{"compound": "bare α-Al2O3(0001)", "system": "surface O atom (bonded to 4 Al; level with the adsorbate-free surface's top heavy atom) beside reacted SiI4 (split into I3Si (on Al and O) and I (on Al)), coverage 0.73 per nm²", "method": "r2SCAN+rVV10", "remark": "other products may be lower", "shortest O-Al bond distance [Å]": 1.77, "longest O-Al bond distance [Å]": 2.12}